DFT results

## Cs₃Tl₂Br₇ [I4/mmm, tetragonal]
r2SCAN+rVV10 results
modulus of rigidity (G): 5.9 GPa
Young's modulus: 16.1 GPa
ν: 0.36
ρ: 4.77 g cm⁻³
K: 19.5 GPa
universal anisotropy factor A_U: 1.4

## TbTm₃(PO₄)₄ [Cm, monoclinic]
r2SCAN meta-GGA results
NN P–O separation: 1.54 angstrom
NN Tm–O separation: 2.26 angstrom
NN Tb–O separation: 2.29 angstrom

## RbCdPuTe3 [Cmcm]
r2SCAN+rVV10 results
E_hull: 0.0 meV/atom
energy of cohesion: 3.39 eV per atom
ρ: 6.33 g cm⁻³
ΔH_f (incl. SOC): -1.136 eV per atom

## AgScCr2O8·2H2O [P-1]
r2SCAN meta-GGA results
stiffness matrix element C45: 2.1 GPa
stiffness matrix element C46: 1.1 GPa
stiffness matrix element C56: 4.3 GPa

## Sr4AuGa [C2/c]
r2SCAN meta-GGA results
average net Bader charge per Sr atom: 1.14 e
average net Bader charge per Au atom: -1.97 e
average net Bader charge per Ga atom: -2.58 e

## SiAs₂Te₄ [R3̄m, rhombohedral]
HSE06 hybrid DFT results
theoretical VBM–CBM gap: 0.00 eV

## Cs₆H₂ClF₃ [C2/m, monoclinic]
r2SCAN+rVV10 results
H-site V_zz: 0.02 ×10²¹ V/m²
EFG asymmetry parameter η at the H site: 0.36
magnitude of C_Q(H): 0.0014 MHz
highest pure quadrupole resonance frequency of hydrogen: 0.0012 MHz
Cl-site V_zz: 0.28 ×10²¹ V/m²
EFG asymmetry parameter η at the Cl site: 0.98

## La₂Ru₃PtGe₄ [P4̄m2, tetragonal]
r2SCAN meta-GGA results
modulus of rigidity (G): 72.4 GPa
Young's modulus: 182 GPa
ν: 0.26
ρ: 9.37 g cm⁻³
K: 124 GPa
universal anisotropy factor A_U: 0.20

## Y3MgAgAu2Ga2 [Amm2]
r2SCAN meta-GGA results
interband contribution to ε_2 at 0.5 eV: 35
interband contribution to ε_2 at 0.75 eV: 30
interband contribution to ε_2 at 1 eV: 36
interband contribution to ε_2 at 1.25 eV: 35
interband contribution to ε_2 at 1.5 eV: 28
interband contribution to ε_2 at 2 eV: 18

## Ca₂YbAsCl₃ [P4/mmm, tetragonal]
r2SCAN+rVV10 results
valence-band separation E_v1 − E_v2: 0.00 eV

## NiRhB [Fdd2, orthorhombic]
r2SCAN meta-GGA results
resistivity–mean free path product along the worst axis: 18.6 ×10⁻¹⁶ Ω m²

## AgGaS₂ (silver gallium sulfide) [Pmn2₁, orthorhombic]
r2SCAN meta-GGA results
E_hull: 109 meV/atom
energy of cohesion: 3.43 eV per atom
ρ: 4.60 g cm⁻³
experiment: AgGaS2 (chalcopyrite, I-42d): density 4.72 g/cm³ (X-ray)

## Mo₆PtGa [Pm3̄, cubic]
r2SCAN meta-GGA results
bulk elastic modulus: 264 GPa

## InSnBr₂Cl [Imm2, orthorhombic]
r2SCAN+rVV10 results
m_e* along c: 0.11 mₑ
electron effective mass along [100]: 0.49 mₑ
electron effective mass along b: 1.9 mₑ

## AgS3Br [P-1]
r2SCAN+rVV10 results
density-of-states mass m_d* for holes: 2.7 mₑ
effective density of states at the valence band edge at room temperature: 1.1e+20 per cm³
valence-band separation E_v1 − E_v2: 0.07 eV

## KTl2I3 [Immm]
r2SCAN+rVV10 results
K-site V_zz: -0.034 ×10²¹ V/m²
EFG asymmetry parameter η at the K site: 0.25
magnitude of C_Q(K): 0.050 MHz
highest pure quadrupole resonance frequency of potassium: 0.025 MHz
Tl-site V_zz: -0.93 ×10²¹ V/m²
EFG asymmetry parameter η at the Tl site: 0.22